Computed values

| Formula | Method | Remark | Result |
|---|---|---|---|
| cubic RbAu(110) on a cubic Mg2Sn(110) substrate | r2SCAN+rVV10 | - | work of separation 0.793 J/m²; shortest distance across 2.67 Å; interface dipole -1.61 eV |
| hexagonal BN(0001) on a cubic BaSnO3(110) substrate, coincidence cell 2 | r2SCAN+rVV10 | - | work of separation 0.431 J/m²; shortest distance across 1.56 Å; interface dipole 0.638 eV |
| cubic ScSe(100) on a cubic TiPtSn(100) substrate | r2SCAN+rVV10 | this method failed a lab check: work of separation | work of separation 1.47 J/m² |
| tetragonal Si3Ge(112) [diamond structure (110)] on a rhombohedral GeSb2Te4(0001) substrate | r2SCAN+rVV10 | - | work of separation 0.587 J/m²; shortest distance across 2.56 Å; interface dipole 0.308 eV |
| Fm-3m MgSe(100) on C2/m Y2Si2O7(110) | r2SCAN+rVV10 | - | work of separation 0.991 J/m²; shortest distance across 1.97 Å; interface dipole 0.443 eV |
| P-3m1 ZrS2(0001) on P-3m1 CaMg2As2(0001) | r2SCAN+rVV10 | - | work of separation 0.521 J/m²; shortest distance across 2.69 Å; interface dipole 1.33 eV |
| B1 MgO(100) on an orthorhombic MoO3(100) substrate | r2SCAN+rVV10 | - | work of separation 0.306 J/m²; shortest distance across 2.33 Å; interface dipole -1.32 eV |
| tetragonal TiAl(001) on a cubic InSb(110) substrate, coincidence cell 2 | r2SCAN+rVV10 | this method failed a lab check: work of separation | work of separation 2.47 J/m² |